Computed values

Crystal	Space group	Functional	Result
Si₃B₂₂C₄	P1, triclinic	the RPA on formation and cohesion (on r²SCAN's orbitals)	cohesive energy in the random-phase approximation 5.73 eV atom⁻¹; RPA formation energy -0.05 eV atom⁻¹
Sr2N	R-3m	the RPA on formation and cohesion (on r²SCAN's orbitals)	cohesive energy in the random-phase approximation 3.23 eV atom⁻¹; RPA formation energy -0.62 eV atom⁻¹
BaAl(BO₃)F₂	P6₃/m, hexagonal	the RPA on formation and cohesion (on r²SCAN's orbitals)	cohesive energy in the random-phase approximation 5.90 eV atom⁻¹; RPA formation energy -3.47 eV atom⁻¹
Mn₂CoZn	P4/mmm, tetragonal	the RPA on formation and cohesion (on r²SCAN's orbitals)	cohesive energy in the random-phase approximation 2.67 eV atom⁻¹
B3N3I2	Cm	the RPA on formation and cohesion (on r²SCAN's orbitals)	cohesive energy in the random-phase approximation 5.14 eV atom⁻¹; RPA formation energy -0.96 eV atom⁻¹
Ti₂W₃Pt	P4/mmm, tetragonal	the RPA on formation and cohesion (on r²SCAN's orbitals)	cohesive energy in the random-phase approximation 7.03 eV atom⁻¹
Pd3Te2	P-421m	the RPA on formation and cohesion (on r²SCAN's orbitals)	cohesive energy in the random-phase approximation 3.33 eV atom⁻¹; RPA formation energy -0.30 eV atom⁻¹
Y₂PtAs₂	Ibam, orthorhombic	the RPA on formation and cohesion (on r²SCAN's orbitals)	cohesive energy in the random-phase approximation 5.28 eV atom⁻¹
YZrNi₂Si₂	P-6m2, hexagonal	the RPA on formation and cohesion (on r²SCAN's orbitals)	cohesive energy in the random-phase approximation 5.44 eV atom⁻¹
NbCoB	P-62m, hexagonal	the RPA on formation and cohesion (on r²SCAN's orbitals)	cohesive energy in the random-phase approximation 6.13 eV atom⁻¹
ZrMo₃B₂C₂	Amm2, orthorhombic	the RPA on formation and cohesion (on r²SCAN's orbitals)	cohesive energy in the random-phase approximation 6.79 eV atom⁻¹
Sc2Sn	P-62m	the RPA on formation and cohesion (on r²SCAN's orbitals)	cohesive energy in the random-phase approximation 4.25 eV atom⁻¹